compound  symmetry  system  functional  remark  principal ²⁷Al hyperfine coupling of smallest magnitude [MHz]  intermediate-magnitude principal component of A(²⁷Al) [MHz]  largest-magnitude principal value of the ²⁷Al hyperfine tensor [MHz]
wurtzite AlN  P6$_{3}$mc, No. 186  yttrium-for-aluminum substitution complexed with an yttrium-for-aluminum substitution (Y$_\text{Al}$–Y$_\text{Al}$), charge -1, spin 1/2, about Cs symmetry, nucleus: Al with 4 N at 1.86 to 1.94 Å, 3.08 Å from the atom with the most spin  HSE06  the isotropic part lacks core polarization  21.1  21.1  47.7